| crystal | symmetry | case | functional | remark | result |
|---|---|---|---|---|---|
| ZrV2 | No. 139 | with the lattice vectors of ZrTa2 | PBEsol | - | nearest-neighbor distance averaged over all atoms 2.781 Å; mean V-site bond distance (CN = 13) 3.031 Å |
| HfTaSi4 | Pmma | on the lattice of TiTaSi4 | LDA | - | nearest-neighbor distance averaged over all atoms 2.480 Å; mean Hf-site bond distance (CN = 10) 2.669 Å |
| Fe3CoPt8 | No. 10 | with the lattice vectors of Fe3CoNi8 | LDA | doubtful | nearest-neighbor distance averaged over all atoms 2.377 Å; mean Pt-site bond distance (CN = 12) 2.443 Å |
| HfNbS4 | - | 2D slab, in-plane strain: +1%, biaxial | PBEsol | - | nearest-neighbor distance averaged over all atoms 2.484 Å; thickness d from the bottommost to the topmost atom 2.984 Å; d_min(Nb–first shell) 2.473 Å; longest center-to-vertex distance in the Nb coordination polyhedron 2.483 Å |